When LaCu2Zn4 (I4/mmm) is calculated with DFT-r2SCAN, the computed electronic band gap is 0.00 eV.
When CsTe (Pbam) is calculated with GW (G0W0@PBEsol), the computed electronic band gap is 2.20 eV.
When the (110) Ir4Zn5 surface (I4/mmm) (22.5 Å thick) is calculated with DFT-r2SCAN, the computed electronic band gap is 0.00 eV.
When MgZn2Se2Te (Cm) is calculated with PBE0, the computed electronic band gap is 2.85 eV.
We ran HSE12s on the (010) CdZn3S3Te surface (Cm) (9.9 Å thick) and found that its computed electronic band gap is 2.74 eV.
We ran DFT-HSE06 on BaCaSnAs2 (Cmc21) and found that its computed electronic band gap is 1.02 eV.
When the (110) surface of In2AlAs3 (Cmc21) (8.2 Å film) is calculated with DFT-HSE06, the computed electronic band gap is 2.05 eV.
We ran DFT-HSE06 on the (11-20) Ba2Zn2SiSn surface (P-6m2) (9.0 Å thick) and found that its computed electronic band gap is 0.52 eV.
When Mg2Au3Bi (P4/mmm) is calculated with DFT-HSE06, the computed electronic band gap is 0.00 eV.
We ran HISS on the (10-10) Ti2InN MAX phase surface (10.6 Å thick) and found that its computed electronic band gap is 0.00 eV. Experiment gives bulk Ti2InN (Cr2AlC type, P63/mmc) a band gap of 0 eV (a metal, no gap).
We ran DFT-HSE06 on BaPtO3 (C2/m) and found that its computed electronic band gap is 3.50 eV.
When the (110) RbKAuAs surface (Ama2) (9.7 Å thick) is calculated with vdW-DF3-opt1 (remark: doubtful: the gap is so narrow that the bands may be crossed or inverted), the computed electronic band gap is 0.14 eV.
When the (101) Sc2Cu2Sn surface (P4/mbm) (7.8 Å thick) is calculated with HSE12s, the computed electronic band gap is 0.00 eV.
We ran HISS on the (110) Sc5Ru4Rh surface (P4/mmm) (4.5 Å thick) and found that its computed electronic band gap is 0.00 eV.
When MgSc2Se (R-3m) is calculated with DFT-HSE06, the computed electronic band gap is 0.00 eV.
We ran DFT-HSE06 on a (110)-oriented film of Hf4C3N (~11 Å thick ({100} of the parent cubic lattice), outermost C replaced by Si) and found that its computed electronic band gap is 0.00 eV.
We ran DFT-PBEsol on ZnSiP2 (Fdd2) and found that its computed electronic band gap is 1.16 eV. Measurements on ZnSiP2 (chalcopyrite, I-42d) find a band gap of 2.07 eV (pseudodirect).
When the (11-20) surface of KRhSe2 (R3m) (7.7 Å film) is calculated with DFT-HSE06, the computed electronic band gap is 1.16 eV.
We ran DFT-HSE06 on the (11-20) PdNiAuIn2 surface (P3m1) (4.4 Å thick) and found that its computed electronic band gap is 0.00 eV.
We ran HSE06+D3(BJ) on NbSeS (Cm) and found that its computed electronic band gap is 0.00 eV.
When the (001) NiAu2Zn2 surface (C2/m) (15.9 Å thick) is calculated with DFT-PBEsol, the computed electronic band gap is 0.00 eV.
When the (100) surface of Zr4PtCu (I422) (6.6 Å film) is calculated with DFT-HSE06, the computed electronic band gap is 0.00 eV.
We ran HISS on HfTiAg10 (I4/mmm) and found that its computed electronic band gap is 0.00 eV.
We ran HSE03+SOC on an isolated sheet of ZrSe2I2 (C2/m) (3-layer stack) and found that its computed electronic band gap is 1.72 eV.
We ran HISS on germanium carbide (GeC) (P2/m) and found that its computed electronic band gap is 0.62 eV.
When the (100) MoSi2-type Au2Al surface (10.0 Å thick) is calculated with HISS, the computed electronic band gap is 0.00 eV. In the lab, bulk Au2Al (phase not stated) shows a band gap of 0 eV (metallic, no gap).
When the (110) Hf3TaMn4 surface (P4/mmm) (4.4 Å thick) is calculated with PBEsol+DMFT, the computed electronic band gap is 0.00 eV.
We ran DFT-HSE06 on the (11-20) TiMoC surface (R3m) (6.0 Å thick) and found that its computed electronic band gap is 0.00 eV.
When a (11-20)-oriented film of BaAuGe (ca. 9 Å thick, in the ordered crystal's own setting) is calculated with DFT-PBEsol, the computed electronic band gap is 0.00 eV.
When an isolated sheet of CaSb2F12 (C2) (2-layer stack) is calculated with DFT (LDA), the computed electronic band gap is 4.54 eV.
We ran DFT-HSE06 on the (101) surface of RhAu4 (I4/m) (10.2 Å film) and found that its computed electronic band gap is 0.00 eV.
We ran DFT-HSE06 on the (001) V2Ru2Ga surface (Cmcm) (8.3 Å thick) and found that its computed electronic band gap is 0.00 eV.